First-principles data

amorphous In-Ga-Zn-O (In:Ga:Zn = 1:1:2), O atom (bonded to 2 Ga and 1 Zn; 2.65 Å from the defect) at an O vacancy holding one H (charge -1; as H on metal; the missing O was bonded to 2 Ga and 1 Zn; nearest metals In at 1.8 Å, Zn at 2.1 Å, Ga at 2.7 Å, In at 3.0 Å and Ga at 3.1 Å) by DFT (r2SCAN) (remark: not checked against measurements; a learned potential made the glass; it may ionize in a larger cell; metals trap two of the electrons, and in HSE06 such forms are almost never as stable as charge +1; without the cell's charged background, about 0.2 eV higher per unit of positive charge; with the core hole its sign may differ) → initial-state O 1s core-level binding energy shift relative to the O average in the defect-free film -0.10 eV, O 1s BE shift (initial state only, same atom, defective minus pristine) 0.14 eV
InGaZnO<sub>4</sub> in the amorphous state, O atom (bonded to 2 In and 1 Ga; 3.94 Å from the defect) at an O vacancy (charge 0; the missing O was bonded to 2 In and 1 Zn; nearest metals In at 1.8 Å, In at 1.8 Å, Zn at 2.9 Å, Zn at 3.4 Å and Ga at 3.6 Å) by DFT (r2SCAN) (remark: not checked against measurements; a learned potential made the glass; with the core hole its sign may differ) → initial-state O 1s core-level binding energy shift relative to the O average in the defect-free film 0.01 eV, O 1s BE shift (initial state only, same atom, defective minus pristine) 0.08 eV
amorphous In-Ga-Zn-O (In:Ga:Zn = 10:1:1), O atom (bonded to 3 In and 1 Zn; 2.94 Å from the defect) at an O vacancy (charge +2; the missing O was bonded to 3 In and 1 Zn; nearest metals Zn at 2.3 Å, In at 2.3 Å, In at 2.4 Å, In at 2.7 Å and Zn at 3.1 Å) by DFT (r2SCAN) (remark: not checked against measurements; a learned potential made the glass; without the cell's charged background, about 0.2 eV higher per unit of positive charge; with the core hole its sign may differ) → initial-state O 1s core-level binding energy shift relative to the O average in the defect-free film 0.55 eV, O 1s BE shift (initial state only, same atom, defective minus pristine) 0.26 eV
indium zinc oxide (amorphous, 1 In per 3 Zn), O atom (bonded to 4 Zn; 3.57 Å from the defect) at interstitial H (charge -1; as a hydroxyl; nearest metals Zn at 2.2 Å, Zn at 2.3 Å, Zn at 2.4 Å, Zn at 2.6 Å and In at 2.8 Å) by DFT (r2SCAN) (remark: not checked against measurements; a learned potential made the glass; it may ionize in a larger cell; metals trap two of the electrons, and in HSE06 such forms are almost never as stable as charge +1; without the cell's charged background, about 0.2 eV higher per unit of positive charge; with the core hole its sign may differ) → initial-state O 1s core-level binding energy shift relative to the O average in the defect-free film -0.25 eV, O 1s BE shift (initial state only, same atom, defective minus pristine) -0.10 eV
Ga<sub>2</sub>O<sub>3</sub> in the amorphous state, O atom (bonded to 3 Ga; 3.01 Å from the defect) at an O vacancy holding one H (charge -1; as H on metal; the missing O was bonded to 3 Ga; nearest metals Ga at 1.3 Å, Ga at 1.8 Å, Ga at 2.5 Å, Ga at 3.0 Å and Ga at 3.1 Å) by DFT (r2SCAN) (remark: not checked against measurements; a learned potential made the glass; metals trap two of the electrons, and in HSE06 such forms are almost never as stable as charge +1; without the cell's charged background, about 0.2 eV higher per unit of positive charge; with the core hole its sign may differ) → initial-state O 1s core-level binding energy shift relative to the O average in the defect-free film 0.59 eV, O 1s BE shift (initial state only, same atom, defective minus pristine) 0.16 eV